First-principles data

With DFT-r2SCAN, we obtain for hexagonal Ta2OsC (#194) a shear modulus of 132 GPa and a Young's modulus of 345 GPa.
Calculations on monoclinic FeReF7 (#15) with r²SCAN+U+rVV10 yield a largest atomic moment of 3.54 μB, a magnetisation of 0.00 T and a lead of parallel spins over the best other order of -39 meV per magnetic atom.
Calculations on tetragonal Ti4Mo (#87) with DFT-r2SCAN (remark: the magnetic order is undecided) yield a net magnetic moment of 0.00 μB per atom.
Calculations on orthorhombic zirconyl oxalate (#66) with r²SCAN+rVV10 yield a volume of 14.5 Å³ per atom.
Calculations on monoclinic MgFe7V4O16 (#10) with DFT-r2SCAN yield a theoretical band gap of 0.00 eV.
With DFT-r2SCAN, we obtain for tetragonal NdYFe2B2 (#99) (remark: 4f moments left out; the magnetic order is undecided) a largest atomic moment of 1.81 μB, a magnetisation of 0.39 T, a size of the spin polarisation at Fermi level of 26 % and a lead of parallel spins over the best other order of 2.3 meV per magnetic atom.
With DFT-r2SCAN, we obtain for rhombohedral Hf2Zr2Mo3Mn5 (#166) a bulk modulus of 121 GPa.
Calculations on Be3WMo2N6 (Cm) with AFQMC on cohesion (with the RPA's size correction) yield a cohesive energy by AFQMC of 5.85 eV per atom and a share of the cohesive energy that comes from correlation of 58 %.
Calculations on TiMo6Te6 (C2/m) with r²SCAN+rVV10 yield a theoretical band gap of 0.00 eV.
Calculations on rhombohedral Hg2Se (#166) with r²SCAN+rVV10 yield a net magnetic moment of 0.00 μB per atom.
With DFT-r2SCAN, we obtain for rhombohedral MnOs2B (#160) a largest atomic moment of 3.32 μB, a magnetisation of 0.00 T, a size of the spin polarisation at Fermi level of 0.00 % and a lead of parallel spins over the best other order of -192 meV per magnetic atom.
Calculations on rhombohedral ZrFe2Cu (#160) with DFT-r2SCAN yield a largest atomic moment of 3.16 μB, a magnetisation of 0.00 T, a size of the spin polarisation at Fermi level of 0.00 % and a lead of parallel spins over the best other order of -24 meV per magnetic atom.
With DFT-r2SCAN, we obtain for the (111) face of orthorhombic iron monoboride (#63) a work function of 5.03 eV. As measured, FeB (Pnma) has a work function of 3.6 eV.
With DFT-r2SCAN, we obtain for monoclinic GaAlBN3 (#4) a volume of 10.2 Å³ per atom.
Calculations on triclinic CuMgNiO4 (#2) with r²SCAN+U yield a formation energy of -1.45 eV per atom.
With r²SCAN+U+rVV10, we obtain for Mn2Fe2O5 (P3m1) a formation energy of -1.77 eV per atom.